Computed values

1. isolated P adatom on Rh(110): PBEsol distance to the nearest Rh atom (at the easiest hop's saddle) 2.20 Å, height above the clean surface's outermost atom (at the easiest hop's saddle) 0.85 Å, Bader charge (at the easiest hop's saddle) 0.12 e, magnitude of its Hirshfeld spin moment (at the easiest hop's saddle) 0.00 μB
2. clean Cu(100), reaction SiH2Cl2 → SiH2Cl* + Cl* (dissociative adsorption), 1.01 nm² cell: rev-vdW-DF2//r²SCAN+rVV10 (remark: not checked against measurements) adsorption energy before reaction (negative if bound) -0.55 eV, reaction energy (from the separated reactants to the product) -1.07 eV, reaction energy (from the separated reactants to the product, at the best site found) -1.28 eV
3. clean Pt(111), Mo atom (in Cl3MoO; bonded to O and 3 Cl, and to Pt of the surface) of the adsorbed product of the step MoOCl4 → MoOCl3* + Cl*, coverage 0.94 per nm²: r²SCAN on r²SCAN+rVV10 geometries (remark: the program warned about the relaxation's electronic state; the product may have lower forms) Bader charge of Mo (ground state) 2.01 e, Bader charge of Mo (with the core hole, counting its charge) 1.59 e, local spin moment of Mo (ground state) 0.73 μB, local spin moment of Mo (with the core hole) 0.00 μB, adsorbate's gain of Bader electrons with the core hole (which overstates the charge transfer) 1.11
4. reactant complex of the gas-phase abstraction Rh(C2H4)2(acac) + NH2 → Rh(CH3C(O)CHC(CH2)O)(C2H4)2 + NH3, doublet; acac: acetylacetonate: PW6B95-D3(BJ)//ωB97X-D3(BJ) (remark: not checked against measurements) enthalpy at 298 K relative to the separated reactants -46.1 kJ/mol
5. reaction Cu(cyclo[CCHCHCHCH])(P(CH3)3)* → Cu(P(CH3)3)* + cyclo[CCHCHCHCH]* on Al/Cu-terminated θ-CuAl2(101): optB88-vdW//rev-vdW-DF2 (remark: this method puts whole depositions too far uphill) reaction energy (each species adsorbed separately) -0.50 eV
6. H adatom on the mixed Al/Ru-terminated RuAl(110) surface, 1.3 H atoms/nm², most stable site: rev-vdW-DF2 largest displacement of a host atom 0.06 Å, strain energy of the host lattice 0.03 eV
7. unsupported (001) nanosheet comprising 6 cationic layers of orthorhombic Pca21-ZrO2, polar axis c, with 2 H2O taken up on each face and 1 × (H⁺ taken off on the positive face and H⁺ added on the negative face) per 27 Å² cell: one-shot HSE06 on r²SCAN+rVV10 orbitals and geometries (remark: not checked against measurements; rough, as the bare film leaves this phase) energy change from the bare film (per cell, taking up H2O, negative if favorable) -4.589 eV
8. a-SiO2 at a surface coverage of 4.1 OH/nm², reaction O-H* + O-Ga(NMe2)2* → (O)2Ga(NMe2)* + HNMe2 (later ligand exchange; following O-H* + Ga(NMe2)3 → O-Ga(NMe2)2* + HNMe2; the grafted Ga is bonded to one O and one OH of the surface), 1.45 nm² cell: r²SCAN+rVV10 (remark: one patch of a glass that a learned potential made; the starting surface has a lower form) zero-point correction to the activation barrier (from the start of the path) -0.05 eV, zero-point correction to the reaction energy (to the separated products) -0.03 eV